crystal & functional & remark & result \\
\hline
BaSrTi$_2$O$_6$ (110) [I4mm] [perovskite (100)] on BaO (100) [Fm$\bar{3}$m] & r2SCAN+rVV10 & - & work of separation 2.97 J/m²; shortest distance across 1.98 Å; interface dipole 3.02 eV \\
R-3m Cs2O(10-14) on F-43m SiGe(110), fit 2 & r2SCAN+rVV10 & - & work of separation 0.864 J/m²; shortest distance across 1.60 Å; interface dipole -2.83 eV \\
CoSn$_2$ (100) [I4/mcm] on AlN (0001)A [P6$_3$mc] & r2SCAN+rVV10 & this method failed a lab check: work of separation & work of separation 1.74 J/m² \\
P-6m2 NbN(10-10) on Fm-3m GeTe(100) & r2SCAN+rVV10 & this method failed a lab check: work of separation & work of separation 1.03 J/m² \\
FeCo (110) [Pm$\bar{3}$m] on AuBr (001) [P4$_2$/ncm] & r2SCAN+rVV10 & this method failed a lab check: work of separation & work of separation 0.773 J/m² \\
C2/m TaSb2(001) on Pnma NiGe(001), fit 2 & r2SCAN+rVV10 & - & work of separation 2.63 J/m²; shortest distance across 2.50 Å; contact potential -0.866 eV \\
Nb$_2$O$_5$ (100) [C2/c] on CuInSe$_2$ (101) [I$\bar{4}$2d] & r2SCAN+rVV10 & - & work of separation 0.357 J/m²; shortest distance across 2.21 Å; interface dipole 0.00762 eV \\
P42/mbc PdSe(001) on P63/mmc MoSe2(0001) & r2SCAN+rVV10 & - & work of separation 0.511 J/m²; shortest distance across 2.49 Å; interface dipole 0.577 eV \\
I4/mmm TiAl3(001) on I4/mcm AgAuF4(100) & r2SCAN+rVV10 & this method failed a lab check: work of separation & work of separation 4.86 J/m² \\
Ba$_2$ZnAs$_2$ (010) [Ibam] on InSb (110) [F$\bar{4}$3m] & r2SCAN+rVV10 & - & work of separation 0.450 J/m²; shortest distance across 2.85 Å; interface dipole -1.54 eV \\
TlSbTe$_2$ (10$\bar{1}$4) [R$\bar{3}$m] on BaTiO$_3$ (100) [P4mm] & r2SCAN+rVV10 & - & work of separation 0.563 J/m²; shortest distance across 2.66 Å; interface dipole -0.0582 eV \\
Sb$_2$Te$_2$Se (0001) [R$\bar{3}$m] on Bi$_2$GeTe$_4$ (0001) [R$\bar{3}$m] & r2SCAN+rVV10 & - & work of separation 0.327 J/m²; shortest distance across 3.90 Å; interface dipole 0.0222 eV \\
Mg$_3$Sb$_2$ (0001) [P$\bar{3}$m1] on SiC (110) [F$\bar{4}$3m] & r2SCAN+rVV10 & - & work of separation 1.76 J/m²; shortest distance across 2.11 Å; interface dipole -2.69 eV \\
V$_2$C (110) [Pbcn] on C (110) [Fd$\bar{3}$m] & r2SCAN+rVV10 & this method failed a lab check: work of separation & work of separation 6.31 J/m² \\
ZrNi$_3$ (0001) [P6$_3$/mmc] on InSe (0001) [P$\bar{6}$m2] & r2SCAN+rVV10 & this method failed a lab check: work of separation & work of separation 1.31 J/m² \\
Y$_3$Ge$_5$ (010) [Fdd2] on Bi$_2$O$_3$ (010) [P2$_1$/c] & r2SCAN+rVV10 & this method failed a lab check: work of separation & work of separation 1.55 J/m² \\
WN (10$\bar{1}$0) [P$\bar{6}$m2] on Te (10$\bar{1}$0) [P3$_1$21], lattice match 2 & r2SCAN+rVV10 & this method failed a lab check: work of separation & work of separation 0.793 J/m² \\
CdS (10$\bar{1}$0) [P6$_3$mc] on TiO$_2$ (110) [P4$_2$/mnm] & r2SCAN+rVV10 & - & work of separation 0.906 J/m²; shortest distance across 2.23 Å; interface dipole 0.0816 eV \\
I41md TaAs(001) on P21/c As2Se3(010) & r2SCAN+rVV10 & this method failed a lab check: work of separation & work of separation 0.652 J/m² \\
CuInS$_2$ (110) [I$\bar{4}$2d] on LaN (100) [Fm$\bar{3}$m] & r2SCAN+rVV10 & - & work of separation 1.08 J/m²; shortest distance across 1.92 Å; interface dipole 2.62 eV \\
Im-3m Mo(110) on Pbam Bi2Al4O9(010), fit 2 & r2SCAN+rVV10 & this method failed a lab check: work of separation & work of separation 2.11 J/m² \\
R-3c AlF3(10-14) on Pm-3m SrTiO3(110) & r2SCAN+rVV10 & - & work of separation 1.76 J/m²; shortest distance across 1.81 Å; interface dipole 3.88 eV \\
Na (110)/Ti$_2$N (101) (anti-rutile structure) interface & r2SCAN+rVV10 & - & work of separation 1.11 J/m²; work of adhesion (at most twice the metal's surface energy) 0.526 J/m²; contact angle 0 degrees; spacing 2.26 Å \\
CoPt (100) [P4/mmm] on PbTi$_3$O$_7$ (100) [P2$_1$/m] & r2SCAN+rVV10 & this method failed a lab check: work of separation & work of separation 1.19 J/m² \\
NiFe$_2$O$_4$ (100) [Imma] [spinel (110)] on GaAs (110) [F$\bar{4}$3m] & r2SCAN+rVV10 & - & work of separation 1.42 J/m²; shortest distance across 1.93 Å; interface dipole 0.231 eV \\
CdAs$_2$O$_6$ (10$\bar{1}$1) [P$\bar{3}$1m] on MoTe$_2$ (0001) [P6$_3$/mmc] & r2SCAN+rVV10 & - & work of separation 0.376 J/m²; shortest distance across 3.11 Å; interface dipole 0.628 eV \\
Ba$_2$NF (10$\bar{1}$4) [R$\bar{3}$m] on BiOCl (001) [P4/nmm] & r2SCAN+rVV10 & - & work of separation 0.599 J/m²; shortest distance across 3.33 Å; interface dipole -1.89 eV \\
Na (110) [Im$\bar{3}$m] on LiGa (110) [Fd$\bar{3}$m], lattice match 2 & r2SCAN+rVV10 & - & work of separation 0.945 J/m²; shortest distance across 2.89 Å; contact potential -1.20 eV \\
C (100) [Fd$\bar{3}$m] on Ba$_3$SiO$_5$ (001) [I4/mcm] & r2SCAN+rVV10 & - & work of separation 1.23 J/m²; shortest distance across 1.38 Å; interface dipole 4.32 eV \\
Pm-3m Rb3AuO(110) on I41/amd HfSiO4(101) & r2SCAN+rVV10 & - & work of separation 1.90 J/m²; shortest distance across 1.93 Å; interface dipole -3.89 eV \\
BiO$_2$ (111) [C2/c] on ZrSe$_2$ (0001) [P$\bar{3}$m1] & r2SCAN+rVV10 & - & work of separation 0.263 J/m²; shortest distance across 1.78 Å; interface dipole 0.993 eV \\
Imm2 Cu2SnTe3(101) on Fm-3m Cu(111) & r2SCAN+rVV10 & - & work of separation 1.56 J/m²; shortest distance across 2.46 Å; contact potential -0.432 eV \\